[DFT (r2SCAN)] monoclinic CuAgF5 [#15]: mass density = 4.79 g/cm^3, decomposition energy (negative if stable) = -7 meV/atom, cohesion energy = 3.12 eV/atom
[DFT (r2SCAN)] orthorhombic ReTiB [#63]: mass density = 11.58 g/cm^3, decomposition energy (negative if stable) = 5 meV/atom, cohesion energy = 6.90 eV/atom, total DOS at the Fermi energy = 0.28 per eV per atom
[r2SCAN+rVV10] orthorhombic FeNa2Br4 [#65]: mass density = 3.69 g/cm^3, decomposition energy (negative if stable) = 29 meV/atom, cohesion energy = 3.17 eV/atom
[DFT (r2SCAN)] hexagonal SnMn [#194]: mass density = 6.93 g/cm^3, decomposition energy (negative if stable) = 64 meV/atom, cohesion energy = 3.23 eV/atom, total DOS at the Fermi energy = 0.36 per eV per atom
[r2SCAN+U] LiMn4O8 [Cm]: mass density = 4.18 g/cm^3
[r2SCAN+rVV10] tetragonal MnAgTlTe2 [#119]: mass density = 7.32 g/cm^3, decomposition energy (negative if stable) = -2 meV/atom, cohesion energy = 3.17 eV/atom
[r2SCAN+U] orthorhombic NbTiCr2O8 [#44]: mass density = 4.95 g/cm^3, decomposition energy (negative if stable) = 33 meV/atom
[r2SCAN+rVV10] trigonal CrTlTe2 [#164]: mass density = 7.47 g/cm^3, decomposition energy (negative if stable) = -20 meV/atom, cohesion energy = 3.21 eV/atom, total DOS at the Fermi energy = 0.15 per eV per atom